| compound | symmetry | functional | remark | ε(0) | experiment |
|---|---|---|---|---|---|
| K2Rb3AuO2Te | Pmm2 | DFT (PBEsol) | - | 8.4 | - |
| NaLi3S4 | C222 | DFT (PBEsol) | - | 6.3 | - |
| Mg2ZnHgTe4 | Pm | DFT (PBEsol) | doubtful | 11.7 | - |
| Mg2ZnCdS3Se | Amm2 | DFT (PBEsol) | - | 8.3 | - |
| ScIn2GaO6 | R3 | DFT (PBEsol) | - | 15.5 | - |
| SnGeN2 | Ima2 | DFT (r2SCAN) | - | 24.7 | - |
| trirutile zinc tantalate | - | DFT (PBEsol) | - | 37.1 | ZnTa2O6 (Pbcn): static permittivity = 37.6 (ceramic, microwave frequency) |
| Rb3RhF6 | P-3m1 | DFT (PBEsol) | - | 5.5 | - |